DFT results

When C(O)–C(O) in ordered Hf₀.₅Zr₀.₅O₂ (space group Pc) (polar orthorhombic phase, Hf and Zr in alternate (001) planes, charge +1, spin 1/2, on the O site with 2 Hf and 2 Zr at a mean 2.19 Å and the O site with 2 Hf and 2 Zr at a mean 2.19 Å, about C1 symmetry, nucleus: Hf with 7 O at 2.05 to 2.26 Å, 4.72 Å from the atom with the most spin) is calculated with PBEsol on HSE06 geometries (remark: hardly checked against measurements for such a metal; this charge is never the stable one; the isotropic part lacks core polarization), the Hf-177 isotropic HFCC is 11.8 MHz and the ¹⁷⁷Hf anisotropic hyperfine parameter b (A∥ = a + 2b) is 0.84 MHz.
We ran r2SCAN + Landauer transport on Ni at the Σ3 CSL twist boundary on the (110) plane of bcc Mo (dopant on Mo site, 2.37 dopant atoms/nm²) (remark: this method missed its lab check on pure metals' clean boundaries; may not be converged) and found that its solute contribution to the specific grain boundary resistance is 0.088 fΩ m², its area-specific resistance is 0.848 fΩ m², its average electron reflection coefficient is 49.5 % and its Landauer conductance per unit area is 0.5841 ×10¹⁵ S/m².